Simulation summary

r²SCAN predicts that a sheet of In6TeSSe4 (+0.8% uniaxial strain in its plane, at right angles to a shortest lattice vector) has an E$_{strained}$ − E$_{unstrained}$ of 0.346 meV per atom and a uniaxial stress as force per unit width (positive for tension) of 0.414 N/m.

GGA-PBE gives tetragonal BaCuNiSb$_{2}$ [I-4m2] (in the unit cell of BaCuNiAs$_{2}$) a density of states N(E) averaged over approximately E$_{F}$ ± 0.2 eV of 0.438 states/eV per atom.

PBE+U predicts that monoclinic Na$_{2}$Cr$_{3}$GaO$_{8}$ [C2/c] has a net magnetic moment μ of 0.50 Bohr magnetons per atom.

revPBE predicts that tetragonal GeScInSe₄ [I4̄m2, tetragonal] has a cell volume per atom of 26.2 A^3/atom.

r²SCAN gives rhombohedral indium oxide (remark: doubtful: it includes the strain energy of another functional's geometry) a formation energy of -1.85 eV atom⁻¹. Experiment gives it a formation enthalpy of -925.92 kJ/mol (α, 298 K).

r²SCAN gives a sheet of W2S3Se (+0.5% uniaxial strain along a shortest lattice vector) (remark: doubtful) an EA of 3.56 eV.

GGA-PBEsol gives cubic manganese aluminum [Pm-3m] a calculated bandgap energy of 0.00 eV.

r²SCAN gives rhombohedral LiAgCl$_{2}$ [R-3m] a cell length a of 3.750 Å, a unit cell dimension c of 18.93 Å, a ρ$_{calc}$ of 4.012 g/cc and an avg. NN distance r$_{NN}$ of 2.638 Å.

GFN1-xTB (tight binding) predicts that rhombohedral ordered AlAs$_{0.75}$Sb$_{0.25}$ [R3m] (biaxial ε$_{∥}$ = +1%, (0001) plane) has an E$_{strained}$ − E$_{unstrained}$ of 1.671 meV per atom and a direction-averaged in-plane stress σ$_{ip}$ (positive for tension) of 1.167 GPa.

GW (G₀W₀@PBEsol) gives zinc-blende copper(I) bromide a calculated bandgap energy of 1.19 eV. In the lab, CuBr (F-43m) shows a band gap of 2.94 eV (298 K).

GGA-PBE gives orthorhombic Ga₂Sb₂SeSTe₄ [Imm2, orthorhombic] (remark: doubtful) a density of states N(E) averaged over approximately E$_{F}$ ± 0.2 eV of 0.350 states/eV per atom.

GGA-PBEsol gives monoclinic HfNbO₄ [Pc, monoclinic] a cell volume per atom of 11.0 A^3/atom.